Calculated properties

compound, symmetry, system, functional, remark, result
monoclinic Ga2O3, -, "Mg-on-Ga substitution complexed with a Zn-on-Ga substitution (Mg_Ga–Zn_Ga), energetically preferred configuration in each charge state", DFT-r2SCAN, not checked against measurements, "V_rel (q = -1, E_F = VBM) 6.1 Å3; relaxation volume for q = -1, E_F at the CBM -1.1 Å3"
O vacancy near the interface of monoclinic-phase HfO2(001) on an amorphous SiO2 layer, -, 2.0 Å into the a-SiO2 from interface 1, TASK, one site in one model; a nearby site is lower; a lower state of another sort isn't counted; the same calculation in HSE06 missed its lab check, (+2/0) charge transition level above the VBM of monoclinic HfO2 3.32 eV
"(112) symmetric tilt grain boundary about the [1-10] axis in θ-CuAl2, with Ag replacing Cu", -, solute coverage of 1.21 nm⁻², LAK + Landauer transport, the same calculation in r2SCAN missed its lab check on pure metals' clean boundaries; may include another fault beside the boundary; a lower structure may exist; may not be converged, Δγ_GB (specific resistance change from the clean GB) 0.007 fΩ m²; areal resistance 0.619 fΩ m²; mean electron reflection probability 37.6 %; ballistic Landauer conductance per unit area 0.6074 ×10¹⁵ S/m²
aqueous-phase reaction of F⁻ with the zirconium silicate model cluster SiF3–OZr(OH)3 that breaks the Si–O bond, -, "1 M etchant, 3 more waters treated explicitly, associative channel", ωB97M-V/C-PCM//B3LYP-D4, "this method missed its lab check; the metal has fewer neighbors than in many solids, so may react far more easily than its film; the metal may hold too few waters; forms with a further bridge, which can be much lower, were left out", maximum Gibbs energy rise from the reactants or any minimum to a later transition state at 25 °C 41.9 kJ/mol; log10 of the pseudo-first-order Eyring rate constant per bond in s⁻¹ at 25 °C and 1 mol/L etchant 5.4
NiAl, Pm-3m, "in tension along [210], other stresses relaxed", DFT-PBEsol, -, true stress in tension at 15% strain 12.6 GPa; true stress in tension at 17.5% strain 14.1 GPa; true stress in tension at 20% strain 15.4 GPa; true stress in tension at 22.5% strain 17.3 GPa; true stress in tension at 25% strain 19.0 GPa; true stress in tension at 27.5% strain 20.9 GPa
monoclinic HfO2, -, "C-on-O substitution complexed with an O-site vacancy (C_O–V_O), first O site 4-coordinate by Hf, mean 2.20 Å, second O site 3-coordinate by Hf, mean 2.08 Å, spin-only moments 1 μB (charge +1) and 0 μB (charge 0)", DFT-HSE06, "one charge is never the lowest (negative U); the host also self-traps holes; such barriers missed their lab check, and real ones can be far lower", Marcus barrier for valence-band hole capture by the 0 charge state 0.39 eV
pristine Ru(0001) slab, -, "band of the symmetric C-H stretch of CH3 bonded to Al (one mode per cell) at the reacting site before the step AlMe2* → AlMe* + Me* (earlier: AlMe3 monomer dissociates at its bond to Me), cell area 1.0 nm²", rev-vdW-DF2, "not checked against measurements; one Me had left the Al atom beforehand, which the equation doesn't show; other bonds also changed, which the equation doesn't show", per-cell infrared absorption intensity for light polarized normal to the surface 4.5 km/mol
the gas-phase dissociative ionization e⁻ + V(NtBu)F3 → VF3 + NtBu⁺ (rearranged) + 2 e⁻, -, -, B2GP-PLYP-D3(BJ)//ωB97X-D3(BJ), not checked against measurements; the double hybrid and the other functionals disagree, reaction threshold energy from thermochemistry at 0 K 10.74 eV
formation of CH2* and O* from HCHO* on the Ir(111) slab with Cp preadsorbed at a surface density of 1.9 nm⁻², -, surface cell area 1.61 nm², harmonic transition-state theory on RPBE//rev-vdW-DF2, an adsorbed state may be short-lived; the layer has a lower arrangement that the search missed, log10 of the reverse reaction rate per site in s⁻¹ at unit coverages and 300 °C 4.1
TiN(100) surface with one top-plane N atom replaced by Si, -, Si does not stay on-site when relaxed, RPBE on rescaled rev-vdW-DF2 geometries, "the same calculation in rev-vdW-DF2 missed its lab check on pure metals; reference state: run without spin, though it may be magnetic", ΔE_seg (this site minus the equivalent site at 4.3 Å depth) -4.00 eV
"Si–O bond scission in aqueous SiF3-OSi(OSiH3)3, a molecular model of SiO2, by H2O with the aid of H3PO4", -, "1 M etchant, 3 more waters treated explicitly, associative channel", LC-ωPBE-D3(BJ)/SMD//B3LYP-D4, this method missed its lab check, maximum Gibbs energy rise from the reactants or any minimum to a later transition state at 25 °C 34.0 kJ/mol; log10 of the pseudo-first-order Eyring rate constant per bond in s⁻¹ at 25 °C and 1 mol/L etchant 6.8
gaseous TiF4(OH2), -, name: aquatetrafluorotitanium, G0W0@ωB97X-D3(BJ)//ωB97X-D3(BJ), not checked against measurements, "binding energy of the occupied level numbered 1 from the HOMO, degenerate sets counted once 14.1 eV; binding energy of the occupied level numbered 2 from the HOMO, degenerate sets counted once 14.6 eV; binding energy of the occupied level numbered 3 from the HOMO, degenerate sets counted once 15.0 eV; binding energy of the occupied level numbered 4 from the HOMO, degenerate sets counted once 15.3 eV; binding energy of the occupied level numbered 5 from the HOMO, degenerate sets counted once 15.7 eV; binding energy of the occupied level numbered 6 from the HOMO, degenerate sets counted once 16.2 eV"
the aqueous cleavage of the Ge-O bond of Ge(OH)-OGeOH (a cluster model of GeO) by HCl, -, "3 further explicit waters, etchant at 1 mol/L, its parts already together, associative path", LC-ωPBE-D3(BJ)/SMD//B3LYP-D4, this method missed its lab check; the change with temperature is unreliable, "log₁₀(k_TST/s⁻¹) per bond (80 °C, [preassociated etchant] = 1 M) 8.9"
"RhCl(CO)* → RhCl* + CO* reaction on Si-precovered (15.2 Si/nm²), Si-terminated RhSi(011) of MnP type with axes b < a < c", -, surface cell area 1.58 nm², harmonic transition-state theory on RPBE//rev-vdW-DF2, "an adsorbed state may be short-lived; the barrier may be too high, as the path starts above the reactants' lowest state", log10 k_fwd (s⁻¹) at 200 °C 0.1; log10 k_fwd (s⁻¹) at 300 °C 2.4; log10 k_fwd (s⁻¹) at 400 °C 4.0
Si3N4/GaN (polar faces), -, N atom (bonded to 3 Si at 1.71 to 1.77 Å; 3.6 Å from the defect's centre; 5.3 Å into the amorphous Si3N4 from the interface at the N face (000-1) of GaN) at an N vacancy (charge +1; 3.7 Å into the amorphous Si3N4 from the interface at the Ga face (0001) of GaN) in a stack, HSE06 ΔSCF, atoms' shifts narrowly missed their lab check; one small model of the interface; includes a wider rearrangement of the stack; a lower structure may be missing, N 1s CLS vs. the same atom with the defect absent 0.08 eV
"NH2/NH-terminated β-Si3N4(0001) (6.0 NH2/nm², 6.0 NH/nm²)", -, "etch step (*N)HfF3 + HF(g) + H2O(g) → *NH + HfF4(g) + H2O(g) (HF breaking the last Hf-N back bond, with H2O as the proton's relay; once the site has reacted with 2 HF; Hf in place of the reacting Si atom; the site also has a dative bond to *NH2), 1.50 nm² surface cell", rev-vdW-DF2//r2SCAN+rVV10, r2SCAN+rVV10 missed its lab check on barriers; a higher saddle may lie on the way, "activation energy from the adsorbed state 1.06 eV; relative TS energy (separated reactants = 0) -0.39 eV; reverse barrier from the adsorbed products 1.53 eV; overall E_a (max. rise from any state to a later one, incl. desorption) 2.25 eV"
sinoite (Si2N2O), -, "Al-on-Si substitution complexed with a B-on-Si substitution (Al_Si–B_Si), charge -1, spin 1/2, about C1 symmetry, nucleus: O with 1 B at 1.46 Å and 1 Si at 1.61 Å, 2.42 Å from the atom with the most spin", DFT-HSE06, -, ¹⁷O A_iso -25.2 MHz; ¹⁷O dipolar hyperfine coupling T (A∥ = a_iso + 2T) -6.57 MHz; e²qQ/h for ¹⁷O -6.53 MHz; EFG asymmetry parameter η 0.20; Voronoi spin population of the atom 0.037 electrons; s-projected spin magnetization within the atom's PAW sphere 0.003 electrons
4H-SiC, P6_3mc, "P-on-C substitution complexed with a H interstitial defect (P_C–H_i), at a hexagonal (h) C lattice site, total spin moment 0 μB in the +2 charge state and 1 μB in the +1 charge state, a metastable rather than ground state in the +2 charge state", HISS, one charge is never the lowest (negative U); the pair isn't bound at some charges, total mass-weighted distortion ΔQ (+2/+1) 2.87 amu^½ Å; largest single-atom relaxation between charge states +2 and +1 2.06 Å
Zn_i in amorphous W50Si20N30, -, "geometry-optimized from the largest cavities, site average", DFT-r2SCAN, a learned potential made the glass, Bader charge of Zn at the saddle point of the lowest-barrier hop 0.24 e; Zn Bader volume in the transition state for the lowest-barrier migration hop 12.1 Å3; Zn magmom at the transition state of the easiest hop 0 μ_B; first-neighbor distance of Zn at the saddle of the hop with the lowest activation energy 2.16 Å
otherwise clean GaAs(110) surface, -, "reaction CH3* + H* → CH4(g) (recombinative desorption) at two bonded surface atoms (Ga-CH3 and Bi-H), 1.35 nm² surface cell", r2SCAN+rVV10, -, Bader charge of the reacting Bi atom at the transition state -0.10 e; Bader charge of the reacting Ga atom at the transition state 0.80 e; Bader charge of the reacting H atom at the transition state -0.10 e; Bader charge of the reacting C atom at the transition state -0.37 e
short-circuited W(110)/wurtzite Al0.67Sc0.33N(0001)/W(110) capacitor, -, "8 cation planes thick, ordered alloy with zigzag chains of the rarer cation, bcc W strained to fit the film, abrupt single-domain model, with 1/3 N added for each outermost cation at its top interface, at the top electrode", PBEsol on r2SCAN+rVV10 geometries, the same calculation in r2SCAN+rVV10 missed its lab check; includes any change in the interface's bonding, Φ_n(P away from electrode) − Φ_n(P toward electrode) -0.35 eV
α-Al2O3, -, "La-on-Al substitution complexed with an O interstitial (La_Al–O_i), charge -1, spin 1/2, about C1 symmetry, nucleus: O with 3 Al at 1.80 to 1.99 Å and 1 O at 1.87 Å, part of the defect, 1.87 Å from the atom with the most spin", r2SCAN on HSE06 geometries, this charge is never the stable one, e²qQ/h for ¹⁷O -4.56 MHz; Voronoi spin population of the atom 0.433 electrons
Si40O40N18C10H14 model of amorphous SiOCN with 11 at.% hydrogen, -, "reaction Si-C + HBr → Si-Br + H-C of one molecule with one Si-C bond, molecule in place ahead of cleavage of one typical 1.84 Å bond, between the attacked Si center with 1 O and 3 C ligands and a leaving C connected to 2 H and 2 Si at 105, 109 and 114 degrees to that bond", r2SCAN+rVV10, the glass is a bond-switching model, Bader atomic charge Q of the attacked silicon centre 2.88 e; Bader charge q(C) of the leaving atom -1.49 e; Bader charge on the Br atom of the molecule -0.18 e; Bader charge q(H) of the transferred atom 0.19 e
bare (001) surface of monoclinic ZrO2, -, "etch step CH2F2(g) → CH2F (on 1 O and 1 Zr) + F (on 2 Zr), with the surface's Zr-O parted (CH2F2 breaking its C-F bond), 1.07 nm² surface cell", r2SCAN+rVV10, "the surface is metastable, as it has a lower form", Bader charge of the reacting Zr atom at the transition state 2.69 e; Bader charge of the reacting O atom at the transition state -1.26 e; Bader charge of the reacting C atom at the transition state 0.83 e; Bader charge of the reacting F atom at the transition state -0.74 e